First-principles data

YRhOsS5 [P2], without spin polarization by r2SCAN+rVV10 → computed band-gap energy 0.00 eV
Y2PtO5 [C2/m] by DFT (r2SCAN) → computed band-gap energy 1.73 eV
Li2Al3AsS4 [I-4m2] by hybrid DFT (HSE06) → computed band-gap energy 2.75 eV
lithium pertechnetate [P-1] by DFT (r2SCAN) → computed band-gap energy 3.75 eV
MgGeBi2 [R3m] by r2SCAN+rVV10 → computed band-gap energy 0.00 eV
Ca7Ni20H23 [Cmmm] by DFT (r2SCAN) → computed band-gap energy 0.00 eV
Ti2WO7 [P21/c] by r2SCAN+rVV10 → computed band-gap energy 2.63 eV
CuMgAlTe3 [P2221] by r2SCAN+rVV10 → computed band-gap energy 1.70 eV
BaMoS3 [Pnma] by DFT (r2SCAN) → computed band-gap energy 0.47 eV
ScSnSbS5 [P21/m] by r2SCAN+rVV10 → computed band-gap energy 1.08 eV
BaSb2Te4 [R-3m] by HSEsol → computed band-gap energy 0.64 eV
MgRu [P21] by DFT (r2SCAN) → computed band-gap energy 0.00 eV
BiCoGeO5 [P21/c], no spin by r2SCAN+U+rVV10 → computed band-gap energy 2.01 eV
LaAg3Sb2 [P-3m1] by r2SCAN+rVV10 (remark: without spin-orbit coupling) → computed band-gap energy 0.13 eV
Fe6CoIrPt [P-3m1] by DFT (r2SCAN) → computed band-gap energy 0.00 eV
InZr2SiN5 [P2/c] by DFT (r2SCAN) → computed band-gap energy 1.30 eV
Ca5ZnO6 [C2/m] by hybrid DFT (HSE06) → computed band-gap energy 5.15 eV
SrPrMn2O5F [P21] by DFT (r2SCAN) (remark: 4f levels left out) → computed band-gap energy 0.00 eV
Rh3Be2As [P-3m1] by DFT (r2SCAN) → computed band-gap energy 0.00 eV
rhombohedral barium cyanamide by hybrid DFT (HSE06) → computed band-gap energy 3.27 eV
corundum-type In2O3 [R-3c], no spin by r2SCAN+U → computed band-gap energy 1.80 eV; vs experimental value: In2O3 (corundum (α), R-3c): optical gap = 3.7 eV
CaRuSiO5 [C2/c] by hybrid DFT (HSE06) → computed band-gap energy 1.82 eV
BaCaAu2As2 [Pnnm] by DFT (r2SCAN) → computed band-gap energy 0.00 eV
LiBi2OsO6 [R3] by hybrid DFT (HSE06) → computed band-gap energy 2.10 eV
2H-cuprous ferrite [P63/mmc] by r2SCAN+U → computed band-gap energy 1.04 eV; vs experimental value: CuFeO2 (delafossite, R-3m): band gap = 1.5 eV
Pa2HfO7 [R-3m] by DFT (r2SCAN) → computed band-gap energy 3.33 eV
ZnSn2SiO5 [P-1] by r2SCAN+rVV10 → computed band-gap energy 1.53 eV
NiBTe3 [C2/m] by r2SCAN+rVV10 → computed band-gap energy 0.00 eV
RbCuMnSe2 [I-4m2] by hybrid DFT (HSE06) → computed band-gap energy 2.55 eV
GeV2O7 [P21/c] by r2SCAN+rVV10 → computed band-gap energy 1.99 eV
BiGaO3 [Cm] by r2SCAN+rVV10 → computed band-gap energy 2.52 eV
Sc2IrO6 [P-31m] by r2SCANh → computed band-gap energy 0.94 eV